First-principles data

DFT (r2SCAN) gives Sr10N4SeS3 (P1) ((010) in-plane biaxial strain of -2%) a calculated direct gap E_g,dir of 1.254 eV. HSE06+BSE predicts that Mg2C3 (magnesium sesquicarbide) (Pnnm) (+2% biaxial strain parallel to (001), zero out-of-plane strain) has an E_B of the lowest-lying direct exciton of 0.642 eV and a refractive index at 589 nm including excitonic effects of 2.626. DFT (PBEsol) predicts that Al2InB2Sb4P (Imm2) has a volume per atom of 23.5 Å3/atom. r²SCAN+D3(BJ) gives C14N2H6SeO (P1) a calculated direct gap E_g,dir of 1.926 eV. hybrid DFT (HSE06) predicts that K2Li2SrP2 (R-3m) (-3% biaxial strain in the (0001) plane) has a calculated electronic band gap of 0.00 eV. optPBE-vdW predicts that BiIn2Cu6Sb (P-6m2) has a calculated electronic band gap of 0.00 eV. OFR2 predicts that TaU2 (P6/mmm) has a volume per atom of 18.8 Å3/atom. DFT (PBEsol) gives Ga3AgBa (I4mm) an average DOS within approximately ±0.2 eV of the Fermi level of 0.421 states/eV per atom.